Calculations on HfNiGe (hafnium nickel germanide) (space group F-43m) with LDA yield a lowest zone-center optical phonon frequency (negative if imaginary) of 204.6 1/cm.
Calculations on hexagonal O3Y2 (space group P-3m1) with GGA-PBEsol yield a lowest zone-center optical phonon frequency (negative if imaginary) of 140.1 1/cm, a κl,avg (300 K) of 5.932 W/(m K), a κL (⊥ c, 300 K) of 5.821 W/(m K) and an isotopically pure lattice thermal conductivity κ_pure at 300 K, averaged over x, y and z of 5.934 W/(m K). Experiment gives O3Y2 (Ia-3) a thermal conductivity of 14 W/(m K) (293 K). Experiment gives O3Y2 (bixbyite, Ia-3) a thermal conductivity of 13.6 W/(m K) (303 K, undoped).
Calculations on ZrTaNb2N4 (zirconium tantalum niobium nitride) (space group P-6m2) with PET-OMAD-S (machine-learned potential) yield a lowest zone-center optical phonon frequency (negative if imaginary) of 104.7 1/cm.
Calculations on GaBP2 (space group P3m1) with LDA yield a lowest zone-center optical phonon frequency (negative if imaginary) of 111.9 1/cm.
Calculations on ZrWN (zirconium tungsten nitride) (space group P3m1) with GGA-PBEsol yield a lowest zone-center optical phonon frequency (negative if imaginary) of 136.7 1/cm.
Calculations on ordered Nb0.25Ta0.75 (space group P4/mmm) with GGA-PBEsol yield a lowest zone-center optical phonon frequency (negative if imaginary) of 99.38 1/cm, a phonon contribution to the basal-plane electrical resistivity at 300 K of 14.53 micro-ohm cm, a 300 K lattice-scattering resistivity along c of 14.09 micro-ohm cm, an e-ph coupling constant of 1.012 and a mean free path of electrons at 300 K of 3.282 nm.
With r²SCAN, we obtain for PdAuSiSb (space group P3m1) a lowest zone-center optical phonon frequency (negative if imaginary) of 43.70 1/cm.
Calculations on cubic CeO2 (+2% isotropic strain within the (001) plane) with SevenNet-0 (machine-learned potential) yield a lowest zone-center optical phonon frequency (negative if imaginary) of 202.9 1/cm.